| Compound | System | Theory | Remark | Result |
|---|---|---|---|---|
| organosilicate glass (SiCOH) with one methyl group to each Si (modelled as Si22C22O33H66) | reaction Si-O + CH3OH → Si-OCH3 + H-O of one molecule with one Si-O bond, at one 1.62 Å bond picked as typical, with the attacked Si bonded to 3 O and 1 C, and the leaving O to 2 Si at an angle of 132° to the bond, with the molecule beside it, before it reacts | r2SCAN+rVV10 | the glass is a bond-switching model | net atomic charge on the attacked Si (Bader) 3.15 e; Bader charge of the leaving oxygen -1.64 e; q_Bader(O of the molecule) -1.19 e; q_Bader(transferred H) 0.62 e |
| borosilicate glass with an atomic ratio B:Si = 4:15 (modeled as Si₃₀B₈O₇₂) | reaction Si-O + HCl → Si-Cl + H-O of one molecule with one Si-O bond, at one 1.62 Å bond picked for a low transition state, with the attacked Si bonded to 4 O, and the leaving O to 2 Si at an angle of 127° to the bond, with the molecule beside it, before it reacts | r2SCAN+rVV10 | the glass is a bond-switching model | net atomic charge on the attacked Si (Bader) 3.26 e; Bader charge of the leaving oxygen -1.63 e; q_Bader(Cl of the molecule) -0.36 e; q_Bader(transferred H) 0.35 e |
| TiSi₂O₆ in non-crystalline form | reaction Si-O + NH3 → Si-NH2 + H-O of one molecule with one Si-O bond, at one 1.66 Å bond picked for a low transition state, with the attacked Si bonded to 4 O, and the leaving O to 1 Si and 1 Ti at an angle of 142° to the bond, with the molecule beside it, before it reacts | r2SCAN+rVV10 | a learned potential made the glass; other bonds change too | net atomic charge on the attacked Si (Bader) 3.23 e; Bader charge of the leaving oxygen -1.25 e; q_Bader(N of the molecule) -1.48 e; q_Bader(transferred H) 0.52 e |
| MgSiO₃ in non-crystalline form | reaction Si-O + H2 → Si-H + H-O of one molecule with one Si-O bond, at one 1.62 Å bond picked for a low product, with the attacked Si bonded to 4 O, and the leaving O to 1 Si and 2 Mg at angles of 91° and 170° to the bond, with the molecule beside it, before it reacts | r2SCAN+rVV10 | a learned potential made the glass; other bonds change too | net atomic charge on the attacked Si (Bader) 3.22 e; Bader charge of the leaving oxygen -1.63 e; Bader charge of the molecule's attacking hydrogen 0.02 e; q_Bader(transferred H) -0.03 e |
| SiOCN glass (H atomic fraction 11%, model stoichiometry Si₄₀O₄₀N₁₈C₁₀H₁₄) | reaction Si-O + HCl → Si-Cl + H-O of one molecule with one Si-O bond, at one 1.62 Å bond picked as typical, with the attacked Si bonded to 3 O and 1 N, and the leaving O to 2 Si at an angle of 120° to the bond, at the transition state | r2SCAN+rVV10 | the glass is a bond-switching model; the attacked bond doesn't fully break; a higher saddle may lie on the way | net atomic charge on the attacked Si (Bader) 3.18 e; Bader charge of the leaving oxygen -1.54 e; q_Bader(Cl of the molecule) -0.74 e; q_Bader(transferred H) 0.69 e |
| hydrogenated amorphous silicon carbonitride (a-SiCN:H, 21 at.% H, Si₄₆N₃₂C₂₆H₂₈ cell) | reaction Si-C + H2 → Si-H + H-C of one molecule with one Si-C bond, at one 1.91 Å bond picked as typical, with the attacked Si bonded to 2 N and 2 C, and the leaving C to 1 H and 3 Si at angles of 97°, 112° and 127° to the bond, before the molecule comes | r2SCAN+rVV10 | the glass is a bond-switching model | net atomic charge on the attacked Si (Bader) 2.90 e; Bader charge of the leaving carbon -2.11 e |
| amorphous SiO_x (x = 1.5) in a supercell of composition Si₄₄O₆₆ | reaction Si-O + H2 → Si-H + H-O of one molecule with one Si-O bond, at one 1.65 Å bond picked for a low product, with the attacked Si bonded to 2 O and 2 Si, and the leaving O to 2 Si at an angle of 153° to the bond, with the molecule beside it, before it reacts | r2SCAN+rVV10 | the glass is a bond-switching model | net atomic charge on the attacked Si (Bader) 1.60 e; Bader charge of the leaving oxygen -1.64 e; Bader charge of the molecule's attacking hydrogen 0.02 e; q_Bader(transferred H) -0.02 e |
| ordinary-density a-SiO₂ constructed with a bond-switching algorithm | reaction Si-O + H2 → Si-H + H-O of one molecule with one Si-O bond, at one 1.64 Å bond picked for a low product, with the attacked Si bonded to 4 O, and the leaving O to 2 Si at an angle of 143° to the bond, in the product | r2SCAN+rVV10 | the glass is a bond-switching model | net atomic charge on the attacked Si (Bader) 3.12 e; Bader charge of the leaving oxygen -1.47 e; Bader charge of the molecule's attacking hydrogen -0.66 e; q_Bader(transferred H) 0.66 e |
| Zn₂SiO₄ in non-crystalline form | reaction Si-O + CH3OH → Si-OCH3 + H-O of one molecule with one Si-O bond, at one 1.65 Å bond picked as typical, with the attacked Si bonded to 4 O, and the leaving O to 1 Si and 2 Zn at angles of 90° and 161° to the bond, before the molecule comes | r2SCAN+rVV10 | a learned potential made the glass | net atomic charge on the attacked Si (Bader) 3.22 e; Bader charge of the leaving oxygen -1.48 e |
| CaMgSi₂O₆ in non-crystalline form | reaction Si-O + NH3 → Si-NH2 + H-O of one molecule with one Si-O bond, at one 1.68 Å bond picked as typical, with the attacked Si bonded to 4 O, and the leaving O to 2 Si and 1 Mg at angles of 96° and 126° to the bond, before the molecule comes | r2SCAN+rVV10 | a learned potential made the glass | net atomic charge on the attacked Si (Bader) 3.22 e; Bader charge of the leaving oxygen -1.66 e |
| BPSG oxide with atomic ratios B/Si = 3/14 and P/Si = 2/14 (simulation cell Si₂₈B₆P₄O₇₅) | reaction Si-O + HBr → Si-Br + H-O of one molecule with one Si-O bond, at one 1.62 Å bond picked as typical, with the attacked Si bonded to 4 O, and the leaving O to 2 Si at an angle of 142° to the bond, at the transition state | r2SCAN+rVV10 | the glass is a bond-switching model; the attacked bond doesn't fully break | net atomic charge on the attacked Si (Bader) 3.24 e; Bader charge of the leaving oxygen -1.56 e; q_Bader(Br of the molecule) -0.75 e; q_Bader(transferred H) 0.72 e |